{"formula": "ordered Ga1.5Al1.5BP4", "sg": "R3m", "case": "substitutional arsenic on the phosphorus site (site 1 of 8), 1 in every 24 substituted", "xc": "r²SCAN+D3(BJ)", "calculated maximum gap around the Fermi energy [eV]": 1.023, "calculated HOMO-LUMO energy gap ΔEHL [eV]": 1.023}
{"formula": "Sn3Si5Ge8", "sg": "Pm", "xc": "HSE", "calculated maximum gap around the Fermi energy [eV]": 0.442, "calculated HOMO-LUMO energy gap ΔEHL [eV]": 0.442}
{"formula": "CdPb3SSe3", "sg": "P1", "xc": "HSE", "calculated maximum gap around the Fermi energy [eV]": 1.247, "calculated HOMO-LUMO energy gap ΔEHL [eV]": 1.247}
{"formula": "Ni2FeRhO6", "sg": "R3", "case": "substitutional lead on the rhodium site, 1 in every 4 substituted", "xc": "HSE", "remark": "doubtful", "calculated maximum gap around the Fermi energy [eV]": 0.954, "calculated HOMO-LUMO energy gap ΔEHL [eV]": 0.042, "net magnetic moment of the simulation cell (spin only) [μ_B]": 13, "maximum local spin moment [μ_B]": 4.129}
{"formula": "Ba6S5Te", "sg": "C2/m", "case": "substitutional antimony on the tellurium site, 1 in every 4 substituted", "xc": "r²SCAN+D3(BJ)-ATM", "calculated maximum gap around the Fermi energy [eV]": 1.135, "calculated HOMO-LUMO energy gap ΔEHL [eV]": 0.522}
{"formula": "ordered In0.2Ga0.2Al0.6P", "sg": "Cm", "xc": "r²SCANh", "calculated maximum gap around the Fermi energy [eV]": 1.953, "calculated HOMO-LUMO energy gap ΔEHL [eV]": 1.953}
{"formula": "Al5In2As6Sb", "sg": "Cm", "case": "neutral arsenic on the indium site (next to 1 As and 3 Sb), 42-atom supercell", "xc": "HSE", "calculated maximum gap around the Fermi energy [eV]": 0.948, "calculated HOMO-LUMO energy gap ΔEHL [eV]": 0.948}
{"formula": "GeSi5", "sg": "Pmm2", "case": "B substituting for Si (site 3 of 7), 5% B", "xc": "r²SCAN", "calculated maximum gap around the Fermi energy [eV]": 0.493, "calculated HOMO-LUMO energy gap ΔEHL [eV]": 0.000}
{"formula": "GaYO3", "sg": "C2/c", "case": "neutral missing oxygen atom (site 1 of 3), 40-atom supercell", "xc": "evGW0@r²SCAN", "calculated maximum gap around the Fermi energy [eV]": 4.754, "calculated HOMO-LUMO energy gap ΔEHL [eV]": 4.754}
{"formula": "Cd6HgS6Se", "sg": "R3m", "case": "neutral S vacancy (site 2 of 6), 42-atom cell", "xc": "HSE", "calculated maximum gap around the Fermi energy [eV]": 1.415, "calculated HOMO-LUMO energy gap ΔEHL [eV]": 1.415}
{"formula": "InGa7Sb8", "sg": "Pmm2", "case": "Hg substituting for Ga (site 1 of 5), 1 in 14", "xc": "HSE", "calculated maximum gap around the Fermi energy [eV]": 0.382, "calculated HOMO-LUMO energy gap ΔEHL [eV]": 0.000}
{"formula": "orthorhombic CaGeO3 perovskite", "case": "substitutional zinc on the germanium site, 1 in every 8 substituted", "xc": "GGA-PBEsol", "remark": "doubtful: the moment doesn't fit the electron count, so bands are partly filled on this k-mesh", "calculated maximum gap around the Fermi energy [eV]": 2.460, "calculated HOMO-LUMO energy gap ΔEHL [eV]": 0.000}
{"formula": "rock salt CaO", "sg": "Fm-3m", "case": "substitutional tin on the calcium site, 1 in every 16 substituted", "xc": "GW (G₀W₀@PBEsol)", "calculated maximum gap around the Fermi energy [eV]": 3.740, "calculated HOMO-LUMO energy gap ΔEHL [eV]": 3.740, "experiment": "undoped CaO (rocksalt, Fm-3m): band gap 6.9 eV"}
{"formula": "Cu3P2O8", "sg": "R3", "case": "substitutional silicon on the phosphorus site (site 2 of 2), 1 in every 4 substituted", "xc": "r²SCAN", "remark": "not the ground state", "calculated maximum gap around the Fermi energy [eV]": 2.546, "calculated HOMO-LUMO energy gap ΔEHL [eV]": 0.000}
{"formula": "cubic Sc2O3", "sg": "Ia-3", "case": "substitutional tungsten on the scandium site (site 1 of 2), 1 in every 16 substituted", "xc": "HSE12s", "calculated maximum gap around the Fermi energy [eV]": 3.232, "calculated HOMO-LUMO energy gap ΔEHL [eV]": 2.618, "net magnetic moment of the simulation cell (spin only) [μ_B]": 3, "maximum local spin moment [μ_B]": 1.724, "experiment": "undoped Sc2O3 (Ia-3): band gap 5.7 eV"}
{"formula": "ordered NaNbSe1.5S0.5", "sg": "P3m1", "case": "neutral missing sulfur atom, 32-atom supercell", "xc": "HSE", "calculated maximum gap around the Fermi energy [eV]": 0.793, "calculated HOMO-LUMO energy gap ΔEHL [eV]": 0.793}
{"formula": "MnSe", "sg": "P4/nmm", "case": "substitutional chlorine on the selenium site, 1 in every 16 substituted", "xc": "r²SCAN", "calculated maximum gap around the Fermi energy [eV]": 1.612, "calculated HOMO-LUMO energy gap ΔEHL [eV]": 0.000, "experiment": "undoped MnSe (NaCl type, Fm-3m): band gap 2.5 eV"}
{"formula": "RaB2PbO6", "sg": "R-3", "case": "substitutional aluminum on the boron site, 1 in every 8 substituted", "xc": "GGA-PBEsol", "calculated maximum gap around the Fermi energy [eV]": 2.263, "calculated HOMO-LUMO energy gap ΔEHL [eV]": 1.633}
{"formula": "AlB6N7", "sg": "C2", "case": "substitutional silicon on the boron site (site 3 of 3), 1 in every 24 substituted", "xc": "GGA-PBEsol", "remark": "doubtful: the cell isn't fully relaxed", "calculated maximum gap around the Fermi energy [eV]": 3.502, "calculated HOMO-LUMO energy gap ΔEHL [eV]": 0.000}
{"formula": "ordered In0.25Ga0.75Te0.25Se0.75", "sg": "P3m1", "case": "substitutional chlorine on the selenium site (site 2 of 3), 1 in every 12 substituted", "xc": "HSE06+D3(BJ)", "remark": "doubtful", "calculated maximum gap around the Fermi energy [eV]": 0.533, "net magnetic moment of the simulation cell (spin only) [μ_B]": 0.000, "maximum local spin moment [μ_B]": 0.000}
{"formula": "PbThI5Br", "sg": "Cc", "xc": "HSE", "calculated maximum gap around the Fermi energy [eV]": 3.164, "calculated HOMO-LUMO energy gap ΔEHL [eV]": 3.164}
{"formula": "PtSrTeO6", "sg": "P312", "case": "neutral strontium self-interstitial, 27-atom supercell", "xc": "HISS", "calculated maximum gap around the Fermi energy [eV]": 3.452, "calculated HOMO-LUMO energy gap ΔEHL [eV]": 3.452}
{"formula": "K2SiAs2", "sg": "Ibam", "xc": "evGW0@r²SCAN", "calculated maximum gap around the Fermi energy [eV]": 1.952, "calculated HOMO-LUMO energy gap ΔEHL [eV]": 1.952}
{"formula": "Bi2O2Te", "sg": "I4/mmm", "case": "substitutional phosphorus on the tellurium site, 1 in every 5 substituted", "xc": "HSE", "calculated maximum gap around the Fermi energy [eV]": 0.514, "calculated HOMO-LUMO energy gap ΔEHL [eV]": 0.000}
{"formula": "PdCs2H4", "sg": "P42/mnm", "case": "neutral hydrogen self-interstitial, 28-atom supercell", "xc": "HSE", "calculated maximum gap around the Fermi energy [eV]": 1.922, "calculated HOMO-LUMO energy gap ΔEHL [eV]": 1.922, "net magnetic moment of the simulation cell (spin only) [μ_B]": 1, "maximum local spin moment [μ_B]": 0.351}
{"formula": "Sr2GeO4", "sg": "I4/mmm", "case": "neutral interstitial hydrogen, 35-atom supercell", "xc": "HSE", "calculated maximum gap around the Fermi energy [eV]": 4.070, "calculated HOMO-LUMO energy gap ΔEHL [eV]": 0.000}
{"formula": "Cu2ZnSnS4", "sg": "I-42m", "case": "Fe substituting for Zn, 1 in 4", "xc": "HSE", "calculated maximum gap around the Fermi energy [eV]": 1.278, "calculated HOMO-LUMO energy gap ΔEHL [eV]": 1.278, "net magnetic moment of the simulation cell (spin only) [μ_B]": 4, "maximum local spin moment [μ_B]": 3.525}
{"formula": "Ag2ZnSiTe4", "sg": "I-42m", "xc": "DD-RSH-CAM", "calculated maximum gap around the Fermi energy [eV]": 1.029, "calculated HOMO-LUMO energy gap ΔEHL [eV]": 1.029}
{"formula": "CrCoMgS4", "sg": "Imma", "case": "substitutional bismuth on the sulfur site (next to 2 Co, 1 Cr and 1 Mg), 1 in every 16 substituted", "xc": "HSE", "calculated maximum gap around the Fermi energy [eV]": 0.791, "calculated HOMO-LUMO energy gap ΔEHL [eV]": 0.791, "net magnetic moment of the simulation cell (spin only) [μ_B]": 13, "maximum local spin moment [μ_B]": 3.135}
{"formula": "La2Se3", "sg": "P21/m", "xc": "HSE", "calculated maximum gap around the Fermi energy [eV]": 1.481, "calculated HOMO-LUMO energy gap ΔEHL [eV]": 1.481, "experiment": "La2Se3 (I-43d): band gap 2.3 eV"}
{"formula": "ordered VPtS1.5Se2.5", "sg": "Cm", "case": "substitutional tellurium on the sulfur site (site 2 of 3), 1 in every 6 substituted", "xc": "r²SCAN0", "calculated maximum gap around the Fermi energy [eV]": 1.160, "calculated HOMO-LUMO energy gap ΔEHL [eV]": 1.160, "net magnetic moment of the simulation cell (spin only) [μ_B]": 4, "maximum local spin moment [μ_B]": 1.658}
{"formula": "ordered Sc0.125In0.75Ga0.125N", "sg": "C2/m", "case": "neutral gallium on the indium site (site 2 of 3), 32-atom supercell", "xc": "HISS", "remark": "doubtful: the cells may differ in a second way, such as a distortion that only some of them made, so their differences needn't come from the stated change", "calculated maximum gap around the Fermi energy [eV]": 2.208, "calculated HOMO-LUMO energy gap ΔEHL [eV]": 2.208}